Computed values

HSE06@PBE gives an atomically thin sheet of ordered In0.5Ga0.5S (P6_3mc, #186) (2 layers) a calculated min. direct gap of 2.292 eV.